DFT results

RPBE on rescaled r²SCAN geometries predicts that a free-standing wire, 0.58 nm across and running along [2-1-10], of tantalum heminitride (P-3m1, No. 164) (6 atoms per repeat, as Ta4N2) has a largest atomic magnetic moment of 0.56 μB, a lowest atomic magnetic moment (negative if opposed to the largest) of 0.00 μB and a net sum of the atomic magnetic moments (per 6-atom cell) of 1.24 μB. DFT (r2SCAN) gives a free-standing wire, 1.52 nm across and running along [100], of ScAl (Pm-3m, No. 221) (32 atoms per repeat, as Al16Sc16) (remark: magnetic here, unlike the bulk, perhaps spuriously) a largest atomic magnetic moment of 0.23 μB, a lowest atomic magnetic moment (negative if opposed to the largest) of -0.02 μB and a net sum of the atomic magnetic moments (per 32-atom cell) of 0.84 μB. DFT (r2SCAN) gives cleavage on the (311) plane of Rh (Fm-3m) (cut between atomic planes 1.15 Å apart) (remark: r2SCAN probably overstates the clean faces' magnetism) a largest atomic magnetic moment (at a rigid opening of 1.4 Å) of 0.46 μB, a largest atomic magnetic moment (at a rigid opening of 1.9 Å) of 0.62 μB, a largest atomic magnetic moment (at a rigid opening of 2.6 Å) of 0.70 μB, a largest atomic magnetic moment (at a rigid opening of 3.6 Å) of 0.71 μB and a largest atomic magnetic moment (rigidly separated, far apart) of 0.70 μB. PBEsol on rescaled r²SCAN geometries gives a free-standing wire, 0.59 nm across and running along [001], of zirconium disilicide (Cmcm, No. 63) (6 atoms per repeat, as Zr2Si4) a largest atomic magnetic moment of 0.27 μB, a lowest atomic magnetic moment (negative if opposed to the largest) of 0.01 μB and a net sum of the atomic magnetic moments (per 6-atom cell) of 0.58 μB.